monoclinic Y2ScRu2 (C2/c)
functional: PBEsol
volume: 21.0 Å³/atom

rhombohedral Pt2TeSe2 (R-3m)
functional: vdW-DF3-opt2
volume: 21.5 Å³/atom

ZnAu2SnS4 (C2/m), temperature: 300
functional: HSE06
phonon thermal conductivity in the direction of highest conductivity at room temperature from HSE06 Boltzmann transport calculations: 5.14 W/mK
average lattice thermal conductivity without isotope scattering at room temperature from the Boltzmann transport equation using HSE06: 3.04 W/mK
fraction of the scattering of heat-carrying phonons arising from four-phonon (4ph) processes in an HSE06 Boltzmann transport calculation at room temperature: 21.3 %
Λ at κ_cum/κL = 0.5 (HSE06 phonon BTE, 300 K): 56.1 nm
phonon thermal conductivity along a at room temperature from the BTE with HSE06 force constants: 5.09 W/mK
κL along b at room temperature (BTE, HSE06): 2.16 W/mK

Sr2Ti3SnO9 (Pm)
functional: r2SCAN
density ρ: 5.20 g cm⁻³
cohesive energy per atom: 6.21 eV atom⁻¹

trigonal Li3Mg2ZnAs3 (P3m1)
functional: r2SCAN
heat of formation: -0.80 eV atom⁻¹

monoclinic In4GaN5 (P2_1), (0 0 1)-oriented surface
functional: r²SCAN+rVV10
surface energy γ: 1.77 J/m^2

orthorhombic CsRbInSb2 (Cmcm)
functional: Boltzmann equation in r²SCAN+rVV10
fraction of the phonon thermal conductivity carried by interband tunneling at room temperature (r2SCAN BTE): 26.00 %
anisotropy factor κ_lat(max)/κ_lat(min) at room temperature from the BTE with the r2SCAN meta-GGA: 3.01
smallest principal value of the lattice thermal conductivity tensor at room temperature from the Boltzmann transport equation with r²SCAN: 0.18 W/mK
average phonon linewidth-to-frequency ratio at room temperature from the Boltzmann transport equation with r2SCAN: 4.10 %
average κ_lat (r2SCAN+vdW, 300 K): 0.34 W/mK

triclinic CsIn5(TeO3)4Br8 (P1)
functional: r²SCAN+rVV10
bulk elastic modulus: 26 GPa